{"compound": "hexagonal diamond Si", "space_group": "P6_3/mmc", "method": "SCAN", "E − E(diamond structure) [meV/atom]": 14.11}